When HfTa3C2N2 (P3m1) is calculated with DFT-PBE, the lattice constant a is 3.085 Å, the lattice constant c is 11.36 Å, the density is 13.71 g/cm³, the mean distance to the nearest neighbour is 2.266 Å, the shortest distance from C to its first shell of neighbours is 2.230 Å and the longest distance from C to its first shell of neighbours is 2.308 Å.
We ran PBE0@PBE on cubic AlAs and found that its calculated band gap is 2.73 eV. Experiment gives it a band gap of 2.16 eV (298 K).
When Na2CuSbO4 (P-6m2) is calculated with SevenNet-0 (machine-learned potential), the volume is 14.3 Å³/atom.
We ran DFT-PBEsol on Al₂NP (#156) (biaxially strained by +2% in the (0001) plane, cell otherwise fixed) and found that its lowest optical phonon at the zone centre (negative if imaginary) is 147.7 cm⁻¹.
We ran PBE+D3(BJ) on V₃ReS₈ (#25) and found that its net magnetic moment is 0.12 μB/atom.
When wurtzite AlN (P63mc) is calculated with DFT-r2SCAN, the calculated smallest direct gap is 4.879 eV. In experiments on it, the band gap is 6.2 eV (wurtzite, 300 K, direct).
We ran DFT-PBE on SmCo2Sn4 (Cmcm) and found that its formation energy is -0.32 eV/atom.
We ran GLLB-SC on SnSiO4 (Cmmm) (+0.5% biaxial strain in the (010) plane) and found that its calculated smallest direct gap is 4.343 eV.